At the r2SCAN meta-GGA level, Y2RuSi2 in P4/mbm shows a number of 4d electrons per yttrium atom in filled states of 2.1, an Y 4d-band center vs. EF (occupied states) of -2.33 eV, a number of 4d electrons per ruthenium atom in filled states of 7.4, a Ru 4d-band center vs. EF (occupied states) of -1.75 eV, a number of 3p electrons per silicon atom in filled states of 2.9 and a Si 3p-band center vs. EF (occupied states) of -2.70 eV.